{"compound": "4H-SiC(0001) surface with every top-layer Si capped by one H, after 9.2 H per nm² are exchanged for I", "system": "0.98 nm² cell", "method": "r2SCAN+rVV10", "remark": "a rebuilt layer, which a real surface needn't reach; from a provisional projection; on the hexagonally stacked one of this polytype's two terraces", "bond-averaged I-Si ICOHP for added I atoms with Si coordination number 1 [eV]": -5.24, "average I–Si ICOBI of added I atoms coordinated to 1 Si": 0.90}